Simulation summary

Ba4Y2Fe2O11 in Pmc21 was studied in HSE06 hybrid DFT, where its largest sphere-integrated Fe moment magnitude equals 3.23 μ_B and its largest sphere-integrated O moment magnitude equals 0.18 μ_B.